formula	symmetry	system	functional	calculated band gap E$_g$ [eV]
MgHgZn$_2$S$_4$ (magnesium mercury zinc sulfide)	Cm	-	r2SCAN+D4	1.85
Zn$_5$HgSe$_6$ (zinc mercury selenide)	P1	-	HSE06+D3(BJ)	1.25
TaSn$_2$PtSe$_8$ (tantalum tin platinum selenide)	Pm	two-dimensional (2D) nanosheet, layer number N = 1	HSE06+D3(BJ)	0.00
SrMg$_4$Ga$_2$ intermetallic	Cmmm	(1 0 0) surface plane, t$_{film}$ = 6.8 Å	r2SCAN+SOC	0.00